r2SCAN run on RhTcYbSi₂ [I-4m2] finished: states at the Fermi level = 1.02 per eV per atom
r2SCAN run on NiMg₁₁Y [C2/m] finished: states at the Fermi level = 0.53 per eV per atom
r2SCAN run on Y₆CaS₈ [Fm-3m] finished: states at the Fermi level = 0.27 per eV per atom
r2SCAN run on In₄PdCa₅ [P4/mmm] finished: states at the Fermi level = 0.47 per eV per atom
r2SCAN run on Pt₄PdW [Pmmm] finished: states at the Fermi level = 0.72 per eV per atom
r2SCAN run on Zn₂AgLa [F-43m] finished: states at the Fermi level = 0.40 per eV per atom
r2SCAN run on Zn₂RhCa₂ [Immm] finished: states at the Fermi level = 0.44 per eV per atom
r2SCAN run on Au₄Sc₃Si₄ [Immm] finished: states at the Fermi level = 0.22 per eV per atom
r2SCAN run on CeNiP [P63/mmc] finished: states at the Fermi level = 0.74 per eV per atom
r2SCAN run on GaBa₃Ge₃ [Imm2] finished: states at the Fermi level = 0.38 per eV per atom
r2SCAN run on Zn₇Mo [Fm-3m] finished: states at the Fermi level = 0.27 per eV per atom
r2SCAN run on Ni4Pt5Zn [P4/mmm] finished: states at the Fermi level = 0.81 per eV per atom
r2SCAN run on Ga₃Ag₂Ba₂ [C2/m] finished: states at the Fermi level = 0.52 per eV per atom
r2SCAN run on Y2PdS [Cmcm] finished: states at the Fermi level = 0.48 per eV per atom
r2SCAN run on Rh₆MnTi₅ [P2/m] finished: states at the Fermi level = 0.75 per eV per atom
r2SCAN run on Pd₃NiP₂ [Ibam] finished: states at the Fermi level = 0.53 per eV per atom